First-principles data

rhombohedral Bi2SeCl in R-3m, temperature: 300, doping: 20 by a relaxation time of 10 fs in r2SCAN with spin-orbit coupling => peak power factor with electrons at 300 K for 10 fs 15.8 μW/(cm K²), peak power factor with holes at 300 K for 10 fs 15.1 μW/(cm K²)
monoclinic PtI2 in C2/m, temperature: 300, doping: 19 by a relaxation time of 10 fs in r2SCAN with spin-orbit coupling => peak power factor with electrons at 300 K for 10 fs 21.3 μW/(cm K²), peak power factor with holes at 300 K for 10 fs 12.2 μW/(cm K²)
Hg3Te2S in Imm2, temperature: 300, doping: 20 by a relaxation time of 10 fs in r2SCAN with spin-orbit coupling => peak power factor with electrons at 300 K for 10 fs 1.7 μW/(cm K²), peak power factor with holes at 300 K for 10 fs 4.7 μW/(cm K²)